First-principles data

## pyrrole adsorbed on bare Mo(110), coverage 0.89 per nm², intact
r2SCAN+rVV10 results
minimum C-Mo distance between adsorbate C and surface Mo: 2.20 Å
minimum N-Mo distance between adsorbate N and surface Mo: 2.21 Å
largest Δr(C–C) upon adsorption: 0.110 Å
largest change in C-N bond length on adsorption: 0.100 Å
largest change in N-H bond length on adsorption: 0.012 Å